DFT results

gaseous Fe(allyl), name: (allyl)iron; ωB97M-V//ωB97X-D3(BJ) (remark: a ground state's spin is unsure); iron 4s content of the orbital vacated by vertical electron removal 81 %; carbon 2p content of the orbital vacated by vertical electron removal 8 %; weight of the vertical-ionisation hole orbital outside the span of the occupied free-atom shells 8 %; root-mean-square (RMS) radius of the orbital from which the electron is removed in vertical ionization 1.9 Å
gaseous Fe(PF3), name: (trifluorophosphine)iron; ωB97M-V//ωB97X-D3(BJ) (remark: a ground state's spin is unsure); iron 4s content of the orbital vacated by vertical electron removal 74 %; phosphorus 3s content of the orbital vacated by vertical electron removal 11 %; weight of the vertical-ionisation hole orbital outside the span of the occupied free-atom shells 10 %; root-mean-square (RMS) radius of the orbital from which the electron is removed in vertical ionization 1.8 Å